Computed values

the ordered Ga<sub>1.75</sub>Al<sub>0.25</sub>O<sub>3</sub> (110) surface (P-1) was studied in DFT-r2SCAN, where its surface energy σ equals 0.71 J/m^2.